Calculated properties

Within r²SCAN, a substitutional S impurity at the As site next to an As vacancy in CuAu-I ordered In0.5Ga0.5As (atomically ordered alloy) is found to have a charge-state transition level (2+/0) referenced to the VBM of 0.36 eV.
Within r²SCAN, ordered Cd0.125Zn0.875Se (F-43m) is found to have a volume per atom of 23 Å3/atom.
A substitutional Cd impurity at the In site next to a substitutional Mg impurity at the In site in zincblende indium(III) phosphide was studied in HSE (remark: shallow levels aren't counted), where its min. stable charge state equals -2 e.
Sc3Se (Cmcm) was studied in r²SCAN, where its net magnetization equals 0.0 μB per atom.
A neutral Mg vacancy in SrMgSn (Pnma) (Mg-rich) was studied in r²SCAN, where its formation energy E_f equals 1.2 eV.
leiteite zinc metaarsenite was studied in r2SCAN+rVV10 with HSE06 band edges, where its p-type doping limit above the VBM equals 0.70 eV and its n-type doping limit (E_CBM − E_F) equals 0.97 eV.
ordered GaSb0.25As0.75(100) (P-43m) (terminated by half a plane of SbAs, with 2 Ga beneath) was studied in r2SCAN+rVV10, where its surface relaxation Δz of the outer Sb atoms (relative to the slab center, outward positive) equals 0.20 Å and its surface relaxation Δz of the outer As atoms (relative to the slab center, outward positive) equals -0.02 Å.
Within r2SCAN+U, Mg4W2O9(100) (C2/c) (Mg2O-terminated, with 2 O and W2O2 beneath) is found to have a surface energy σ of 1.3 J/m2.